First-principles data

compound & symmetry & system & method & remark & result \\
\hline
K$_{2}$Mg$_{2}$Si$_{2}$O$_{7}$ & P-31m & - & HSE06 hybrid DFT & - & theoretical energy band gap 7.0 eV \\
wurtzite-stannite Ag$_{2}$HgSnS$_{4}$ & - & - & DFT-LDA & doubtful: it includes the strain energy of another functional's geometry & ΔH$_{f}$ -0.4 eV per atom \\
Ca$_{2}$LaFe$_{3}$O$_{9}$ & P-3m1 & - & DFT (PBEsol) & - & density of states N(E) averaged over approximately E$_{F}$ ± 0.4 eV 0.324 states/eV per atom; near-E$_{F}$ spin polarization -53.40 %; highest spin moment of any atom 2.629 μB \\
LiSnS$_{2}$ & R-3m & (10-10) facet, 5.4 Å film & HSE06 hybrid DFT & - & theoretical energy band gap 0.0 eV \\
Ga2Te5 & I4/m & V substituting for Ga, 1 in 8 & DFT (PBEsol) & - & net spin magnetization integrated over the cell 2 μB; highest spin moment of any atom 1.910 μB \\
LiSr$_{3}$NbO$_{6}$ & R-3c & - & r2SCAN meta-GGA & - & unit cell dimension a 9.813 Å; cell parameter along the c axis 11.18 Å \\
Ba5Ge2Bi & I4/mcm & neutral Ba vacancy (14-fold site), 32-atom cell, from the pure elements & PET-MAD-S 1.6 (machine-learned potential) & - & formation energy E$_{f}$ 0.6 eV \\
Ca$_{4}$MgSe$_{5}$ & R-3m & - & optB88-vdW & - & theoretical largest spacing between adjacent energy levels near the Fermi level 2.124 eV; theoretical HOMO-LUMO energy gap ΔE$_{HL}$ 2.124 eV \\